LaScTa₂O₈ in C2, ε_biax = -3% in the (100) plane
functional: r²SCAN
lowest ω_opt(Γ) (< 0 if imaginary): 85.63 1/cm
mean high-frequency relative permittivity: 4.710
directionally averaged long-wavelength refractive index: 2.170

zinc blende ZnS in F-43m, (111) biaxial strain, ε∥ = -3%, ε⊥ = 0
functional: r²SCAN
theoretical Eg^dir: 2.917 eV
experiment: unstrained ZnS (sphalerite, F-43m): band gap = 3.6 eV (at Γ)